Calculated properties

Within PBE, a 2D sheet of HfCdCl6 in R3 (thickness of 2 layers) (remark: doubtful: the reference from which the result counts may be unsound) is found to have an E_vac − E_CBM of 4.34 eV.

ZrHgS3(11-20) in R-3c (6.6 Å thin film) was studied in PBEsol, where its E_vac − E_CBM equals 5.37 eV.

α-quartz SiO2(0001) (10.9 Å thin film) was studied in LAK, where its E_vac − E_CBM equals 4.30 eV. When SiO2 (amorphous) is measured, the electron affinity is 0.9 eV (300 K, approximate).

beta-Si3N4(0001) in P63/m (7.3 Å thin film) was studied in PW91, where its E_vac − E_CBM equals 3.98 eV. Measurements on Si3N4 (amorphous) find an electron affinity of 2 eV.

Within LAK, Sc2LuN3(010) in Immm (9.2 Å thin film) is found to have an E_vac − E_CBM of 2.98 eV.

Within HSE06@PBE, the (100) surface of Sr2HfZrO6 in I4/m (8.6 Å film) is found to have an E_vac − E_CBM of 1.85 eV.

B3N2P(100) in Imm2 (5.5 Å thin film) was studied in LDA, where its E_vac − E_CBM equals 4.55 eV.

Within LDA, a sheet of Ga2SeS in P3m1 (3 layers) (remark: doubtful) is found to have an E_vac − E_CBM of 4.25 eV.

Within PBE+D3, a sheet of SbBr3 in C2/m (1 layer) is found to have an E_vac − E_CBM of 4.19 eV.

Within PW91, B1 MgO(001) (6.3 Å thin film) is found to have an E_vac − E_CBM of 1.83 eV. Measurements on MgO (Fm-3m) find an electron affinity of 1 eV.

Within LDA, hexagonal ZnSe(10-10) (3.4 Å thin film) is found to have an E_vac − E_CBM of 3.41 eV. Experimentally, ZnSe (F-43m) has an electron affinity of 4.09 eV (300 K).

Within r2SCAN, Al3Ga2PSb4(11-20) in R3m (4.2 Å thin film) is found to have an E_vac − E_CBM of 3.66 eV.

Within PBEsol, 2H-AlP(11-20) (7.7 Å thin film) is found to have an E_vac − E_CBM of 4.08 eV.

The (001) surface of cassiterite (SnO2) (8.0 Å thin film) was studied in revTPSS, where its E_vac − E_CBM equals 5.70 eV. In experiments on SnO2 (P42/mnm), the electron affinity is 4.8 eV.

Within HSE06, a 2D sheet of 1T-SnS2 (thickness of 2 layers) is found to have an E_vac − E_CBM of 4.99 eV. Experimentally, SnS2 (P-3m1) has an electron affinity of 4.16 eV (single crystal, 300 K, slight surface contamination, possible band bending, XPS and IPES).

Within HSE06, a film with its surfaces parallel to the (110) planes of GaSb (thickness ~9 Å, As replacing the outermost Sb atoms) is found to have an E_vac − E_CBM of 3.83 eV.

Within PBE, Ge3C(11-20) in P3m1 (7.1 Å thin film) is found to have an E_vac − E_CBM of 4.22 eV.

In6PN5(10-10) in P31m (10.9 Å thin film) was studied in PBEsol, where its E_vac − E_CBM equals 4.62 eV.

Within PBE, the (110) surface of Sn2S3Te in Imm2 (10.9 Å film) is found to have an E_vac − E_CBM of 5.37 eV.

Within r2SCAN, Sc2YN3(001) in Cmcm (11.7 Å thin film) is found to have an E_vac − E_CBM of 2.87 eV.

Within MS2, a 2D sheet of r-BN in R3m (1L) is found to have an E_vac − E_CBM of 0.98 eV. When BN (cubic, F-43m) is measured, the electron affinity is -0.3 eV.

TiHfO4(001) in P2/c (7.6 Å thin film) was studied in r2SCAN, where its E_vac − E_CBM equals 3.55 eV.

Within r2SCAN, a 2D sheet of BiTeCl in P63mc (thickness of 3 layers) (remark: doubtful) is found to have an E_vac − E_CBM of 3.89 eV.

fluorite CdF2(111) (15.9 Å thin film) was studied in PBEsol+D3(BJ), where its E_vac − E_CBM equals 5.46 eV. Experiment gives CdF2 (fluorite, Fm-3m) an electron affinity of 4 eV (single crystal, photoemission yield).